DFT results

According to r2SCAN, triclinic Na$_2$W$_4$O$_{13}$ [P-1] has a mass density of 6.25 g/cc, a decomposition energy ΔE$_d$ (compound minus competing phases) of 86 meV/atom and a cohesion energy of 5.97 eV atom⁻¹. According to r2SCAN+U, MnHfO3 [R3c] has a mass density of 7.76 g/cc and a decomposition energy ΔE$_d$ (compound minus competing phases) of 15 meV/atom.